{"formula": "a-In-Zn-O (cation ratio In:Zn = 1:2)", "case": "O atom (bonded to 3 Zn; 2.51 Å from the defect) at an O vacancy (charge +2; the missing O was bonded to 3 Zn; nearest metals Zn at 2.1 Å, Zn at 2.2 Å, Zn at 2.8 Å, Zn at 2.8 Å and Zn at 3.2 Å)", "xc": "r²SCAN", "remark": "not checked against measurements; a learned potential made the glass; without the cell's charged background, about 0.2 eV higher per unit of positive charge; with the core hole its sign may differ", "initial-state O 1s core-level binding energy shift relative to the O average in the defect-free film [eV]": -0.04, "initial-state O 1s core-level binding energy shift relative to the same atom in the defect-free structure [eV]": 0.35}
{"formula": "Ni2Si", "sg": "No. 62", "case": "He bound to the Si vacancy", "xc": "r²SCAN", "remark": "not checked against measurements", "log10 of the vacancy concentration per host atom required to trap 50% of the He at 100 °C": -37.4, "log10 of the vacancy concentration per host atom required to trap 50% of the He at 400 °C": -21.1, "log10 of the vacancy concentration per host atom required to trap 50% of the He at 800 °C": -13.6}
{"formula": "cluster of 4 Re atoms on the bare NiAl(110) surface", "case": "most stable structure located, not reacted with the substrate", "xc": "r2SCAN+rVV10", "remark": "this method missed its lab check", "E_b/n relative to isolated adatoms (positive = attractive) [eV]": 1.67, "binding energy of one atom to the rest of the adsorbed cluster, relative to an isolated adatom (positive if bound) [eV]": 3.10, "formation energy per atom relative to the bulk metal [eV]": 2.19, "per-atom atomisation energy of the adsorbed cluster into gas-phase atoms, leaving the clean slab [eV]": 5.77, "dissociation energy into adsorbed 2-atom and 2-atom clusters [eV]": 3.73}
{"formula": "reactant complex of the gas-phase protolysis RuOF4 + CH3CH(CH3)OH → RuO(CH3CH(CH3)O)F3 + HF", "case": "total electron spin 0", "xc": "ωB97M-V//ωB97X-D3(BJ)", "remark": "not checked against measurements", "relative enthalpy at 298 K (vs. separated reactants) [kJ mol⁻¹]": -66.2}
{"formula": "c-SrTiO3:Nb (Pm-3m) with Nb_Ti on 6.25% of Ti sites, 1.0×10²¹ cm⁻³", "case": "neutral dopants arranged periodically, fixed undoped r2SCAN cell, without spin-orbit interaction", "xc": "TASK on r2SCAN geometries", "remark": "not checked against measurements; forms that distort the whole host were lower", "carrier group velocity at the Fermi surface divided by that of the pristine host band, corrected for the array's zone folding": 1.03, "Bloch character of the unfolded band at the Fermi energy [%]": 96, "fraction of the band's weight on niobium at the Fermi surface [%]": 5.1, "percentage contribution of the replaced atom to the undoped band at the Fermi level [%]": 6.1}
{"formula": "sublimation 1/3 Ag3(C8H10F3N2)3(s) → AgC8F3H10N2(g) (C8H10F3N2 has SMILES CC(C)(C)c1cc(C(F)(F)F)[n-]n1)", "case": "molecular crystal, SG P21/c, 4 f.u./primitive cell, disordered structure treated as ordered", "xc": "r2SCAN+rVV10//rev-vdW-DF2", "remark": "the same calculation in rev-vdW-DF2 missed its lab check on differences between like compounds", "E_sub (no ZPE or thermal corrections) [kJ mol⁻¹]": 300.7, "subl. enthalpy (298 K, ΔE_static − 2RT approximation) [kJ mol⁻¹]": 295.7}
{"formula": "O-vacancy defect near the HfO2(100) (orthorhombic)/SiO2 (amorphous) interface", "case": "5.0 Å into the amorphous SiO2 from interface 1, total charge 0, reaction: Si-Si + H2O → Si-OH + H-Si", "xc": "r²SCAN", "remark": "one path at one site in one model; may include a change elsewhere in the stack; the products have a lower arrangement; the start differs between HSE06 and r2SCAN; only H's modes are counted, with one too many at the saddle; not checked against measurements", "change in forward barrier height due to zero-point energy, for hydrogen [eV]": -0.069, "ΔE_ZPE‡ (forward, D) [eV]": -0.049, "zero-point vibrational energy correction to the reverse activation barrier, ordinary hydrogen (¹H) [eV]": -0.001, "zero-point energy correction to the reverse barrier for deuterium [eV]": 0.000, "reaction ZPE change, products minus reactants, with ¹H [eV]": -0.069, "ZPE correction to ΔE_rxn with D in place of H [eV]": -0.048}
{"formula": "perovskite SrTiO3 with 1 Pb for Sr in 8 formula units", "case": "stress-free, space group R3, pseudocubic axes a ≤ b ≤ c, single domain at 0 K and fixed strain", "xc": "LDA", "remark": "the same calculation in r2SCAN+rVV10 missed its lab check; a very soft mode makes the permittivity uncertain along one axis; the cell is polar, so this may be a frozen ferroelectric's response; omits the quantum motion that keeps real SrTiO3 non-polar", "minimum principal static relative permittivity": 250, "second-largest principal static dielectric constant": 342, "largest principal static dielectric constant": 342}
{"formula": "hydrogen-passivated Si(100)-2×1 surface with one hydrogen atom on each dimer atom", "case": "etch step (*Si)2(*SiH)SiH + HCl(g) → (*Si)2SiHCl + *SiH2 (HCl breaking the Si-Si dimer bond; biaxially strained by +2%), in-plane cell area of 1.23 nm²", "xc": "rev-vdW-DF2//r2SCAN+rVV10", "remark": "not checked against measurements", "adsorption energy E_ads before reaction (negative = exothermic) [eV]": -0.21}
{"formula": "ZrO2:Nd (Pca2₁, 6.25% cation-site substitution, 1.56% of O sites vacant for charge balance)", "case": "(111) film, +2% biaxial strain, one Zr30Nd2O63 SQS, lowest-barrier unconstrained switching path found, 32 f.u.", "xc": "r²SCAN", "remark": "not checked against measurements; the saddle is unconfirmed; its saddle is one of uniform reversal", "energy barrier for polarization reversal [meV per formula unit]": 23.5}
{"formula": "Hf substituted for one N atom 4.3 Å below the TiN(100) surface", "case": "optimized geometry has Hf off its nominal site", "xc": "r2SCAN+rVV10 on rescaled rev-vdW-DF2 geometries", "remark": "the same calculation in rev-vdW-DF2 missed its lab check on pure metals", "substitution energy E_sub, Hf on N site, μ_Hf = μ(bulk Hf), μ_N = μ(NH3, gas) − 3/2 μ(H2) [eV]": 11.89}
{"formula": "H in place of one Rh atom 4.3 Å below the Al/Rh-terminated RhAl(110) surface", "case": "H sits at the side of the vacancy, whose formation is included", "xc": "r2SCAN+rVV10 on rescaled rev-vdW-DF2 geometries", "remark": "the same calculation in rev-vdW-DF2 missed its lab check on pure metals", "H-for-Rh substitution energy vs. ½ H2(g) and bulk Rh [eV]": 2.89}
{"formula": "AlN", "case": "(Y(Al)–Ca(Al)) defect complex, charge +1, spin 1, about Cs symmetry, nucleus: Al with 4 N at 1.86 to 1.90 Å, 1.9 Å from the atom with the most spin, mean of 2 alike", "xc": "HSE", "remark": "the isotropic part lacks core polarization", "smallest-magnitude principal component of A(²⁷Al) [MHz]": -12.7, "intermediate-magnitude principal value of the ²⁷Al hyperfine tensor [MHz]": -13.9, "aluminum-27 A-tensor principal value with the largest magnitude [MHz]": -14.2}
{"formula": "TaN", "sg": "P-62m", "case": "Sn migration by the vacancy mechanism, on Ta's site, paired with a vacancy of Ta, rich limits set by the pure elements or spontaneous vacancies, ignoring other compounds", "xc": "PBEsol on r2SCAN geometries", "remark": "the same calculation in r2SCAN missed its lab check; may not be converged with the cell's size; diffusion in real samples may be far faster", "Ta-rich activation energy for diffusion via equilibrium vacancies [eV]": 7.67, "N-rich activation energy for diffusion via equilibrium vacancies [eV]": 4.98}
{"formula": "amorphous oxide with a metal composition of In:Ga:Zn = 2:3:1", "case": "In atom (bonded to 5 O at 2.08 to 2.31 Å), quenched structure 8, no defects", "xc": "LAK on r2SCAN geometries", "remark": "such values missed their lab check, which had only other elements; a learned potential made the glass", "QCC C_Q for In-115 [MHz]": -181}
{"formula": "amorphous Ga2O3", "case": "O atom (bonded to 3 Ga; 2.92 Å from the defect) at an O vacancy (charge 0; the missing O was bonded to 3 Ga; nearest metals Ga at 1.4 Å, Ga at 1.5 Å, Ga at 2.3 Å, Ga at 3.3 Å and Ga at 3.3 Å)", "xc": "LAK on r2SCAN geometries", "remark": "such values missed their lab check; a learned potential made the glass", "oxygen-17 quadrupolar coupling C_Q [MHz]": 5.13}